Computed values

Formula; Space group; Case; Functional; Remark; Result
monoclinic ZnCd3Mg2O6; P2/m, #10; uniaxially strained by -1% along [010]; r²SCAN; -; "lattice parameter a 5.612 angstrom; b-axis length 3.155 angstrom; unit cell dimension c 8.032 angstrom; mass density 6.389 g/cm^3; average nearest-neighbor distance 2.102 angstrom; shortest O–neighbor distance in the first coordination shell 1.916 angstrom"
trigonal Ni2Co5Si2Ge2; P3m1, #156; uniaxially strained by +2% along [11-20]; LDA; -; net magnetic moment μ 0.10 Bohr magnetons per atom
C8H12S4; P-1; -; LDA; -; hole effective mass (harmonic mean over directions) 2.033 mₑ
orthorhombic Al4AuCo2; Imm2, #44; -; HSE03; -; calculated band gap Eg 0.00 eV
monoclinic C2As4O4Se3; C2/c, #15; -; optPBE-vdW; doubtful: it includes the strain energy of another functional's geometry; ΔHf -0.15 eV/atom
trigonal Bi2UO6; P-3m1, #164; -; r²SCAN; -; "lowest q = 0 optical phonon frequency ν_opt (minus sign if imaginary) 62.64 cm^-1; mean clamped-ion dielectric constant 7.033; directionally averaged long-wavelength refractive index 2.652; linear birefringence (e-ray index minus o-ray index) -0.035"
Na3GaI4; I4/mmm; -; AM05; -; effective mass of electrons 0.30 mₑ
tetragonal ordered FrNa0.5Li0.5Te; P-4m2, #115; -; HSE; -; ΔHf -1.10 eV/atom